Calculated properties

1. IrPb2 (Fm-3m, no. 225): r2SCAN modulus of rigidity 27 GPa, Young modulus 75 GPa
2. AlAsO4 (P3121, no. 152): r2SCAN modulus of rigidity 27 GPa, Young modulus 64 GPa